DFT results

Q: What does SG4 give for Ni2PtAuBi6 (Pm)?
A: The volume per atom is 23.2 Å3/atom.

Task: estimate the PET-OMat-S (machine-learned potential) result for calcium at the magnesium position (Ca_Mg) (next to 12 Mg) in RuSc₂Mg₃ (P4/mmm) (1 in 27).
Answer: substitutional energy 0.26 eV

Q: What does PBEsol give for V3Rh2Pt3 (Pm)?
A: The volume per atom is 13.7 Å3/atom.

Q: What does SOGGA give for Zr substituting for Nb (next to 2 Al, 6 Mo and 6 Nb) in Nb6Mo5Al (C2/m) (1 in 12)?
A: The average DOS within approximately ±0.4 eV of the Fermi level is 0.667 states/eV per atom.

Q: What does PBEsol give for NiIr₂Zr (P4/mmm)?
A: The compression modulus is 259 GPa.

Task: estimate the HSE06 result for cobalt at the nickel position (Co_Ni) in ordered PdNiGe₀.₅Si₀.₅ (P4mm) (1 in 8).
Answer: substitutional energy 0.78 eV

Task: estimate the PBEsol+DMFT result for a neutral indium monovacancy (V_In) in InNb₄C₂O (P6̄m2) (32-atom cell).
Answer: largest lasting magnetic moment of any d shell in the paramagnetic regime 0.064 Bohr magnetons and largest equal-time local magnetic moment of any d shell 1.698 Bohr magnetons

Task: estimate the r²SCAN+D3(BJ) result for a two-dimensional structure of Ni₃IrSe₈ (P3̄m1) (2 layers).
Answer: cleavage energy Ecl 0.67 J m-2

Q: What does HISS give for a neutral cobalt monovacancy (V_Co) in CuCo₃Nb₂ (R3̄m) (24-atom cell)?
A: The spin polarisation near the Fermi level is 8.87 % and the max. atomic spin moment ms is 2.089 Bohr magnetons.

Task: estimate the LDA result for a neutral Zn vacancy (site 1 of 2) in Cd2ZnTe3 (Pm) (24-atom cell, from the pure elements) (remark: doubtful: it includes the strain energy of another functional's geometry).
Answer: formation energy E_f 2.45 eV

Q: What does LDA give for Y2Mo2Ge2C (C2/m)?
A: The theoretical band gap is 0.00 eV.

Task: estimate the r2SCAN result for PdLa (Pnma).
Answer: a-axis lattice constant 7.471 Å, b-axis lattice constant 4.724 Å and c-axis length 5.789 Å

Task: estimate the MACE-MPA-0 (machine-learned potential) result for the (112̄0) ZnCu₂RuY₄ surface (R3̄m) (4.9 Å film).
Answer: γ_surf 0.85 J m-2

Q: What does HSE06+D3 give for a two-dimensional structure of In₂S₃ (Cmc2₁) (1 layer)?
A: The theoretical direct band gap is 2.964 eV.
In the lab, bulk In2S3 (β, I41/amd) shows a smallest direct gap of 2.03 eV (300 K, optical).

Task: estimate the LDA result for the (100) RhYPO surface (P4/nmm) (7.8 Å film) (remark: doubtful: it includes the strain energy of another functional's geometry).
Answer: γ_surf 1.45 J m-2

Task: estimate the PBEsol result for Ba3Sr3S2Te2Se2 (P2/m).
Answer: formation enthalpy -1.92 eV atom⁻¹